{"formula": "Hg₃SSe₇Zn₅", "sg": "Pm", "case": "Liᵢ⁰, 32-atom cell", "xc": "HSE", "calculated largest Eg near the Fermi energy [eV]": 1.099, "calculated E_gap (HOMO-LUMO) [eV]": 0.000}
{"formula": "Cs₂Li₂Se₄Zr", "sg": "C222", "case": "V_Cs⁰, 36-atom cell, from the pure elements", "xc": "r2SCAN+SOC", "remark": "doubtful: it includes the strain energy of another functional's geometry", "defect formation energy [eV]": 3.83}
{"formula": "orthorhombic FeLuO₃(001)", "case": "10.1 Å film", "xc": "PBEsol+DMFT", "maximum dynamically screened moment of a d shell in the paramagnetic state [μB]": 4.693, "largest instantaneous d-shell magnetic moment [μB]": 4.721}
{"formula": "SrMg6AlIn", "sg": "P4mm", "xc": "r²SCAN", "near-Fermi-level density of states (DOS, window half-width ≈ 0.4 eV) [states/eV per atom]": 0.376, "modulus of rigidity (Hill average) [GPa]": 22.24, "VRH-averaged elastic modulus E [GPa]": 56.29, "energy relative to the composition-weighted average of SrMg₆Al₂ and SrMg₆In₂ in their P4/mmm forms [meV/atom]": -0.724, "Poisson's ratio νH in the Hill approximation": 0.265, "longitudinal sound velocity vl (polycrystalline) [km s⁻¹]": 5.007}
{"formula": "InTaO3", "sg": "C2/m", "case": "(100) surface, 9.5 Å film", "xc": "HSE", "electron affinity [eV]": 4.06}
{"formula": "Gd₂O₃", "case": "film with its surfaces parallel to the (0001) planes, about 12 Å thick", "xc": "HSEsol", "magnetic moment per atom [μB per atom]": 2.80}
{"formula": "CaAg2IrF8", "sg": "P2/m", "case": "neutral H interstitial, 36-atom cell", "xc": "r²SCAN", "remark": "doubtful", "electron spin polarization in an energy window around EF [%]": -44.60}
{"formula": "GaLiMn₂O₆", "sg": "R3", "case": "V_O⁰ (site 1 of 2), 40-atom cell, from the pure elements", "xc": "GGA-PBEsol", "defect formation energy [eV]": 3.87}
{"formula": "L12 AuCu3", "sg": "Pm-3m", "experiment": "band gap = 0 eV (a metal, no gap)", "xc": "r²SCAN", "calculated band gap [eV]": 0.00}
{"formula": "C₂N₂Ti₃V(010)", "sg": "C2/m", "case": "6.0 Å film", "xc": "GGA-PBEsol", "remark": "doubtful: the average over energy may be far from the value at the Fermi level itself, and can even change the other way", "near-Fermi-level density of states (DOS, window half-width ≈ 0.2 eV) [states/eV per atom]": 0.468}
{"formula": "As₄Ga₅InP₂", "sg": "Pmm2", "case": "V_Ga⁰ (site 4 of 5), 24-atom cell, from the pure elements", "xc": "SG4", "remark": "doubtful: it includes the strain energy of another functional's geometry", "defect formation energy [eV]": 3.07}
{"formula": "SrCaTe4", "sg": "P4/nbm", "case": "neutral Ca vacancy, 24-atom cell", "xc": "HSE", "calculated largest Eg near the Fermi energy [eV]": 0.682, "calculated E_gap (HOMO-LUMO) [eV]": 0.000}
{"formula": "Mo₁₅Ta", "sg": "Pm-3m", "case": "V_Mo⁰ (site 1 of 4), 32-atom cell, Ta-rich", "xc": "PET-MAD-S 1.6 (machine-learned potential)", "defect formation energy [eV]": 3.12}
{"formula": "MgSbSe2Br", "case": "(110) film, about 11 Å thick (on the ordered crystal's own axes)", "xc": "LDA", "E_vac − E_VBM [eV]": 5.94}
{"formula": "Pt7PdGe3Si5", "sg": "Pm", "case": "neutral Si vacancy (site 3 of 5), 32-atom cell, from the pure elements", "xc": "MS-PBEl", "remark": "doubtful: it includes the strain energy of another functional's geometry", "defect formation energy [eV]": 1.31}
{"formula": "CuNiSc", "sg": "I4mm", "xc": "GGA-PBEsol", "near-Fermi-level density of states (DOS, window half-width ≈ 0.2 eV) [states/eV per atom]": 0.737, "mean Fermi velocity ⟨vF⟩ [10⁵ m/s]": 3.286, "modulus of rigidity (Hill average) [GPa]": 33.04, "VRH-averaged elastic modulus E [GPa]": 91.18, "C11 [GPa]": 141.5, "C12 [GPa]": 131.5}
{"formula": "Ge2PtS2Te2", "case": "neutral Pt vacancy in a sheet, 35-atom cell, from the pure elements", "xc": "HSE", "defect formation energy [eV]": 2.99}
{"formula": "AsCaLaSe", "sg": "R3m", "case": "La_Ca⁰, 28-atom cell, from the pure elements", "xc": "SevenNet-0 (machine-learned potential)", "defect formation energy [eV]": -0.55}
{"formula": "In₃Zr", "sg": "I4/mmm", "case": "V_Zr⁰, 36-atom cell", "xc": "r²SCAN", "average nearest-neighbor outward relaxation at the defect site [Å]": -0.054, "largest atomic shift in the host crystal [Å]": 0.210}
{"formula": "MoSi2-type PdTi₂", "xc": "WC", "near-Fermi-level density of states (DOS, window half-width ≈ 0.4 eV) [states/eV per atom]": 0.791}
{"formula": "Sr2Cu", "sg": "C2/m", "case": "(010) surface, 8.6 Å film", "xc": "r²SCAN", "mean nearest-neighbour distance [Å]": 2.869, "slab thickness between the outermost nuclei [Å]": 6.496, "shortest nearest-neighbor distance [Å]": 2.388}
{"formula": "Al₂GaN₃(10-10)", "sg": "P31m", "case": "14.1 Å film", "xc": "r²SCAN", "electron affinity [eV]": 2.88}
{"formula": "InO₈ScW₂", "sg": "P-3m1", "xc": "LDA+U", "remark": "doubtful", "hole conductivity effective mass (directional harmonic mean) [m_0]": 1.514}
{"formula": "CaSiZn", "sg": "P6₃/mmc", "case": "Ni_Zn, 1 in 8", "xc": "HSE", "remark": "doubtful", "ΔE_sub [eV]": 0.31}